DFT results

Sr2Zn4Sn3Bi (P-4m2) / r²SCAN / Bi 6s electron count per atom (filled states) 1.9 / occupied Bi 6s band center relative to the Fermi level -11.34 eV / Bi 6p electron count per atom (filled states) 3.9 / occupied Bi 6p band center relative to the Fermi level -3.38 eV
CoC4N2H4Cl2 (Cmmm, No. 65) / r2SCAN+rVV10 / in-plane electron effective mass 1.9 m0 / DOS effective mass m_d* of the conduction band 1.6 m0 / N_C (300 K) 5.2e+19 cm⁻³ / energy separation to the next conduction band of the same spin 0.06 eV / effective mass (holes) 19 m0 / m_h* (∥ layers) 14 m0
Pd2La2Te (P4/mbm, No. 127) / r2SCAN+rVV10 / mean atoms-in-molecules (AIM) charge on La 1.48 e / mean atoms-in-molecules (AIM) charge on Pd -1.03 e / mean atoms-in-molecules (AIM) charge on Te -0.90 e
IrY6I10 (P-1, No. 2) / r2SCAN+rVV10 shifted to the HSE06 gap / refractive index in the long-wavelength limit 2.69 / optical dielectric constant 7.22 / refractive index at a wavelength of 589 nm 2.52 / Δn (long-wavelength limit) 0.242 / optical birefringence at 589 nm 0.533 / absorption threshold for vertical transitions at α = 1 μm⁻¹ 0.59 eV
HgPd3O6 (Cmmm) / r²SCAN / energy above the convex hull 0.0 meV/atom / atomisation energy per atom 3.53 eV atom⁻¹ / mass per unit volume 8.76 g/cc / ΔE_f with SOC -0.549 eV atom⁻¹
NdRh2Si2 (I4/mmm) / r²SCAN / perceptual lightness L* 76 / a* value -1 / b* 13 / chroma C* 13
MgCe2Rb2Se6 (C2/m, No. 12) / HSE06 / calculated smallest direct gap 2.05 eV / calculated energy gap including spin-orbit interaction 1.82 eV / calculated smallest same-k valence-to-conduction gap with SOC 1.84 eV
PoS (P1) / r2SCAN+rVV10 / Po 6p electron count per atom (filled states) 3.7 / barycentre of the filled part of the Po 6p band referenced to the valence band edge E_v -2.86 eV / S 3p electron count per atom (filled states) 4.4 / barycentre of the filled part of the S 3p band referenced to the valence band edge E_v -3.42 eV
KH3FPO4 (P21/c, No. 14) / r²SCAN / second-order elastic constant C44 15.6 GPa / second-order elastic constant C55 13.1 GPa / second-order elastic constant C66 11.0 GPa / second-order elastic constant C15 3.2 GPa / second-order elastic constant C25 1.1 GPa / second-order elastic constant C35 -6.1 GPa
TlBH4 (F-43m, No. 216) / r2SCAN shifted to the HSE06 gap / absorption threshold for vertical transitions at α = 10 μm⁻¹ 5.14 eV / 589 nm absorption coefficient due to k-conserving transitions 0.00 per μm / maximum theoretical PV efficiency for a 0.5-micrometer-thick absorber (direct absorption only) 0.0 %
VO2F (P31, No. 144) / HSE06 / calculated smallest direct gap 3.49 eV / calculated energy gap including spin-orbit interaction 3.48 eV
InZn2NaTe4 (I-42m, No. 121) / r2SCAN+rVV10 / DOS effective mass m_d* of the conduction band 0.15 m0 / N_C (300 K) 1.4e+18 cm⁻³ / energy distance from the lowest conduction band to the next 1.27 eV / effective mass (holes) 0.76 m0 / hole density-of-states effective mass 1.6 m0 / effective valence band density of states (300 K) 5.3e+19 cm⁻³
NH4CrF4 (P42/mbc) / r2SCAN+U+rVV10 / DOS effective mass m_d* of the conduction band 3.2 m0 / N_C (300 K) 1.4e+20 cm⁻³ / energy separation to the next conduction band of the same spin 0.00 eV / hole density-of-states effective mass 49 m0 / effective valence band density of states (300 K) 8.6e+21 cm⁻³ / valence-band separation E_v1 − E_v2 within the VBM spin channel 0.00 eV
C7H8S3 (P212121) / r2SCAN+rVV10 / average electron effective mass 8.10 m0
In6CdRb (P4/mmm, No. 123) / r²SCAN / average QTAIM atomic volume of Rb 28.2 Å3 / average QTAIM atomic volume of Cd 24.6 Å3 / average QTAIM atomic volume of In 31.0 Å3
K2Rh2USe6 (C2/m) / r2SCAN+rVV10 / mean atoms-in-molecules (AIM) charge on K 0.80 e / mean atoms-in-molecules (AIM) charge on Rh 0.35 e / mean atoms-in-molecules (AIM) charge on U 1.93 e / mean atoms-in-molecules (AIM) charge on Se -0.71 e
Cu2LiFrCl4 (I222, No. 23) / r2SCAN+rVV10 / nearest-neighbour Cu–Cl distance 2.12 angstrom / nearest-neighbour Li–Cl distance 2.37 angstrom / nearest-neighbour Fr–Cl distance 3.53 angstrom
Cu5Co (C2/m, No. 12) / r²SCAN / mass per unit volume 9.12 g/cc
MgPtB2O6 (R-3, No. 148) / HSE06 / calculated smallest direct gap 4.24 eV / calculated energy gap including spin-orbit interaction 4.16 eV / calculated smallest same-k valence-to-conduction gap with SOC 4.28 eV
Sn2SeCl2 (R-3m, No. 166) / r2SCAN+rVV10 shifted to the HSE06 gap / refractive index in the long-wavelength limit 2.93 / optical dielectric constant 8.58 / refractive index at a wavelength of 589 nm 3.47 / Δn (long-wavelength limit) 0.151 / optical birefringence at 589 nm 0.262 / absorption threshold for vertical transitions at α = 1 μm⁻¹ 1.97 eV
BaPt(CN)4·4H2O (C2/c) / r2SCAN+rVV10 / Ba 5p electron count per atom (filled states) 6.0 / barycentre of the filled part of the Ba 5p band referenced to the valence band edge E_v -11.90 eV / Pt 5d electron count per atom (filled states) 8.5 / barycentre of the filled part of the Pt 5d band referenced to the valence band edge E_v -3.98 eV / C 2p electron count per atom (filled states) 2.5 / barycentre of the filled part of the C 2p band referenced to the valence band edge E_v -4.90 eV
Rb3BP2 (C2/c, No. 15) / r2SCAN+rVV10 / shear modulus μ 9.0 GPa / E 23.4 GPa / Poisson's ratio σ 0.30 / mass per unit volume 2.87 g/cc / bulk modulus under hydrostatic loading 19.9 GPa / elastic anisotropy (universal index) 0.87
AlZn2Pt8 (C2/m, No. 12) / r²SCAN / E_form -0.46 eV atom⁻¹
AgRuMg4La2 (Amm2, No. 38) / r²SCAN / bulk resistivity times mean free path along the axis where the product is largest 31.3 ×10⁻¹⁶ Ω m²